First-principles data

aqueous [Cd(NO3)2(H2O)4], pentagonal bipyramidal, singlet, ligand bound by 3 O; ligand, in any protonation state: nitrate / B3LYP-D4/C-PCM with 12 explicit outer waters / avg. d(Cd–O_ligand) 2.578 Å / ⟨r(Cd–OH2)⟩ 2.302 Å / total number of HBs donated to the outer solvating waters 7 / n$_{HB}$ accepted from outer-shell waters 6